Computed values

monoclinic HfO$_{2}$ (space group P2$_{1}$/c, no. 14), Li substitutional on Hf, net spin 1 μB at charge -2 and 0 μB at charge -3
functional: HISS
remark: one charge is never the lowest (negative U); such values missed their lab check
PL band width W(0 K) for electron capture by the -2 state: 0.60 eV